Computed values

oxygen interstitial (O_i) in amorphous In2O3, site geometry at q = 0: peroxide, O(1)–In 2.12, 2.20 Å, O(2)–In 2.17, 2.21 Å, EF = EC, ½O2 reference
functional: HSE06
remark: a learned potential made the glass; not checked against measurements, and a related check on crystals missed; one site in one model
charged-state formation energy (q = 0): 0.98 eV
charged-state formation energy (q = -2): 0.52 eV

4H-Ag (P63/mmc), (0001) top surface, current in that plane and perpendicular to [11-20], single crystal with fully diffuse surfaces
functional: r2SCAN + a Boltzmann size-effect model
remark: not checked against measurements
square-wire resistivity at 295 K and 5 nm linewidth: 21.8 μΩ cm
square-wire resistivity at 295 K and 10 nm linewidth: 11.8 μΩ cm
square-wire resistivity at 295 K and 20 nm linewidth: 6.75 μΩ cm

H2S adsorption on Si(100)-2×1 with a single H on each atom of every dimer, molecularly adsorbed at 0.85 per nm²
functional: r2SCAN+rVV10
d_min(S_ads···H_surf), nonbonded: 2.78 Å
largest change in S–H bond distance upon adsorption: 0.002 Å

gas-phase reaction SiI3OCH(CH3)2 → CH3CHCH2 + SiI3OH
functional: r2SCAN+rVV10//PBE0-D3(BJ)
remark: not checked against measurements
enthalpy of reaction at 298 K: 78.1 kJ mol⁻¹

H-covered 4H-SiC(11-20), neutral N atom on C's site, 1.07 nm² cell
functional: r2SCAN+rVV10
mean N–host bond length ⟨d⟩ at a site in the outermost atomic layer: 1.88 Å
⟨d(N–host)⟩ for N in atomic layer 3: 1.91 Å
mean length of the N atom's bonds to the host (in the fourth atomic layer): 1.92 Å
mean length of the N atom's bonds to the host (in the fifth atomic layer): 1.92 Å
mean length of the N atom's bonds to the host (in the top atomic layer, without that site's H): 1.76 Å

the reaction Rh(cod)Cp(g) + 13 HCOOH(g) → Rh(s) + 26 CO(g) + 43/2 H2(g), cod: 1,5-cyclooctadiene
functional: optB88-vdW//rev-vdW-DF2
remark: this method missed its lab check, putting depositions too far uphill
electronic contribution to the reaction energy: 29.72 eV
free energy change of the reaction at 200 °C, 1 bar of each gas: 1.71 eV
free energy change of the reaction at 300 °C, 1 bar of each gas: -2.96 eV
free energy change of the reaction at 400 °C, 1 bar of each gas: -7.67 eV

α-quartz SiO2 (P3221), Cd on Si's site, net spin 1 μB at charge -1 and 0 μB at charge -2
functional: DD-r2SCAN
(-/2-) thermodynamic transition level above the valence band edge: 5.03 eV
(-/2-) thermodynamic transition level below the conduction band edge: 5.55 eV

non-polar orthorhombic (Pbcn) HfO2 with Ce on 12.5% of the cation sites, with the dopants filling adjacent cation planes in turn, normal to the polar phase's c axis, stress-free, Hf28Ce4O64 cell
functional: r²SCAN
remark: not checked against measurements
energy relative to the polar o-phase (Pca2_1): 22.1 meV per formula unit

Ca dopant on the Pb sublattice at the (100)-plane 180° domain wall in tetragonal PbTiO3, a and b fixed to the SrTiO3 lattice, q = 0, defect site (0, 0, 0) in the paraelectric reference cell, 65 Å² of wall per defect, wall kept planar as it moves
functional: LDA on r2SCAN+rVV10 geometries
remark: not checked against measurements; may not be converged with the cell's length
barrier to the wall stepping through the defect in the more favourable direction: 0.341 eV
energy barrier for the domain wall to step through the defect in the harder direction: 0.398 eV
overall energy barrier for the domain wall to pass the defect, easier direction: 0.404 eV
overall DW propagation barrier across the defect site (harder direction): 0.406 eV
energy barrier for moving the defect-free domain wall over the same wall area: 0.360 eV

hydroxylated ZrO2(-111) in the monoclinic phase, with 4.5 bridging OH/nm², reaction O-H* + MoOCl4 → O-MoOCl3* + HCl, A = 1.33 nm² per cell
functional: r2SCAN+rVV10
remark: this method missed its lab check on barriers; a lower path may exist; includes a rearrangement of the surface
ETS − EIS, with the adsorbed state as initial state (IS): 0.43 eV

gaseous N-methylmethanimine (MeNCH2), C atom (bonded to 2 H and N), isolated gas-phase molecule
functional: r2SCAN on r2SCAN+rVV10 geometries
ground-state Bader charge of C: 0.73 e
atoms-in-molecules (AIM) charge on C with the core vacancy present and its charge counted: -0.45 e

amorphous InGaZnO4, O atom (bonded to 1 In and 2 Ga; 2.50 Å from the defect) at an O vacancy holding two H (charge +2; as one H on metal and a hydroxyl; the missing O was bonded to 3 In and 1 Ga; nearest metals In at 2.1 Å, In at 2.2 Å, Ga at 2.3 Å, In at 2.4 Å and Ga at 3.4 Å)
functional: r²SCAN
remark: such values missed their lab check; a learned potential made the glass
C_Q(¹⁷O): 6.39 MHz
asymmetry parameter η of the electric field gradient tensor: 0.14

B2LaOs2 (Fddd), relaxed using the r2SCAN functional, a the shortest axis and c the longest
functional: r²SCAN
product of bulk resistivity and electron mean free path for current along a, with constant mean free path: 45.0 ×10⁻¹⁶ Ω m²
ρ₀λ product along b (constant mean free path approximation): 20.0 ×10⁻¹⁶ Ω m²
ρ₀λ product along c (constant mean free path approximation): 21.1 ×10⁻¹⁶ Ω m²
product of bulk resistivity and electron mean free path ρ0λ (constant λ, conductivity averaged over directions): 25.1 ×10⁻¹⁶ Ω m²

[Bi(H2O2)(OH)(H2O)4]2+ (solvent: water), distorted pentagonal pyramidal, singlet, ligand bound by 1 OH, protonated at O and coordinated O; ligand, in any protonation state: peroxide
functional: ωB97M-V/SMD//B3LYP-D4 with no outer waters
E_HOMO: -11.303 eV
lowest unoccupied MO energy (orbital may be spatially diffuse): 0.317 eV
solvation energy ΔE_solv in implicit solvent: -1005.5 kJ mol⁻¹
dipole moment about the center of mass: 9.37 D

Cu2O(100) (native Cu oxide model, 5.6 bridging OH/nm²) vs. a-SiO2 (4.1 OH/nm²), initial uptake of Mo(C6H6)2 with no inhibitor, partial pressure of the precursor: 10 Pa
functional: transition-state theory on HSE06-D3(BJ)//r2SCAN+rVV10 (no better than guessing on published processes)
remark: r2SCAN+rVV10 missed its lab check on sticking probabilities; first steps on ideal surfaces, not a film's selectivity; one patch of a glass that a learned potential made; the limits are for a further step that takes 1 s or no time; the slab has a lower form; this approach missed its lab check on selectivity; uptake on SiO2 may be too low; uptake on oxidised Cu may be too low
lower-bound estimate of the decadic logarithm of the uptake-rate ratio of oxidised Cu to SiO2 at 150 °C: -7.0
lower-bound estimate of the decadic logarithm of the uptake-rate ratio of oxidised Cu to SiO2 at 250 °C: -5.4
lower-bound estimate of the decadic logarithm of the uptake-rate ratio of oxidised Cu to SiO2 at 350 °C: -4.3
upper limit of the base-10 logarithm of the uptake rate on oxidised copper relative to SiO2 at 150 °C: -4.4
upper limit of the base-10 logarithm of the uptake rate on oxidised copper relative to SiO2 at 250 °C: -0.7
upper limit of the base-10 logarithm of the uptake rate on oxidised copper relative to SiO2 at 350 °C: 1.8

the 180° domain wall on (010) in polar orthorhombic (Pca21) HfO2, with the tetragonal pattern reversed and the polar layers shifted by half a cell, strained across the polar axis by 0% along a and +1.5% along b
functional: r²SCAN
remark: not checked against measurements
domain wall energy density: 304.4 mJ/m²
Em of the whole wall for one step, with O retained in its cation tetrahedron: 524.0 mJ/m²
change of P across the DW, with O remaining inside its cation tetrahedron: 99.7 μC cm⁻²

non-crystalline In–Ga–Zn oxide with [In]:[Ga]:[Zn] = 4:1:1, O atom (bonded to 2 In and 2 Zn at 1.94 to 2.19 Å), melt-quench model no. 2, without defects
functional: HSE06 on r2SCAN geometries
remark: such values missed their lab check; a learned potential made the glass
C_Q(¹⁷O): -3.40 MHz

gas-phase dissociative electron attachment e⁻ + IrCp(CO)2 → Ir(CO)2 + Cp⁻
functional: r2SCAN-D4//ωB97X-D3(BJ)
remark: not checked against measurements
thermodynamic threshold (T = 0 K): 2.39 eV

two-atom system of uncharged Cr and Hf in free space, lowest state found, referenced to the free atoms
functional: scalar-relativistic MP2
remark: not checked against measurements; lacks spin-orbit coupling, which matters here
two-body interaction energy at 1 Å separation: 113.0 eV
two-body interaction energy at 1.1 Å separation: 64.16 eV
two-body interaction energy at 2 Å separation: 0.369 eV

an antiparallel bilayer of PtSe2 in AbC AcB stacking, at +4% biaxial strain, sites lettered from the bottom, anions in capitals
functional: LDA
remark: not checked against measurements
VBM relative to the vacuum level above: -5.139 eV
conduction band edge Ec relative to the vacuum level on the upper side: -4.876 eV

H at an interstitial site in amorphous In-Ga-Zn oxide (In:Ga:Zn = 1:2:1 at. ratio), avg. over sites
functional: HISS + transition-state theory with r2SCAN prefactors
remark: a learned potential made the glass; not checked against measurements; only 14 of 32 sites gave a value; in r2SCAN it would probably ionise first at some sites; a larger cell would probably lower r2SCAN's barrier at some sites
log10 k_hop(100 °C) in s⁻¹, minimum-Ea transfer of H from a metal cation to a lattice oxygen giving OH, charge state -1: -4.2
log10 k_hop(250 °C) in s⁻¹, minimum-Ea transfer of H from a metal cation to a lattice oxygen giving OH, charge state -1: 0.7
log10 k_hop(400 °C) in s⁻¹, minimum-Ea transfer of H from a metal cation to a lattice oxygen giving OH, charge state -1: 3.5

perovskite SrTiO3/CaZrO3 (001) superlattice, alternating layers 1 and 1 cation planes thick, mechanically free
functional: r2SCAN+rVV10
remark: not checked against measurements
energy with respect to 0.5 SrTiO3 + 0.5 CaZrO3 in their perovskite phases: 148.2 meV per formula unit

bare W(110), Si2Cl6 adsorbed on a full inhibitor layer of aniline (bound by aniline → C6H6N* + ½ H2; 2.0 per nm²), 1.48 nm² cell
functional: transition-state theory on r2SCAN+rVV10
remark: not checked against measurements; with estimated vibrations
Arrhenius Ea for molecular desorption at 400 °C: 2.35 eV
log10 of the frequency factor for molecular desorption in s⁻¹ at 400 °C: 17.6
log10 k_des (k_des in s⁻¹) for desorption of the intact molecule at 250 °C: -5.0
log10 k_des (k_des in s⁻¹) for desorption of the intact molecule at 400 °C: 0.1
log10 k_des (k_des in s⁻¹) for desorption of the intact molecule at 550 °C: 3.3

pristine Mo(110), ordered monolayer of the carboxylic acid C12H24O2 (R-COOH → RCOO* + ½ H2, R = undecyl), 1-molecule cell, 4.77 molecules/nm²
functional: rev-vdW-DF2
remark: not checked against measurements; a carboxylate has bent over, and binds through its carbon too
grafting energy per molecule from the vapour onto the ungrafted surface (favourable when negative): -3.16 eV
grafting energy per unit area from the vapour onto the ungrafted surface (negative = favourable): -15.0 eV/nm²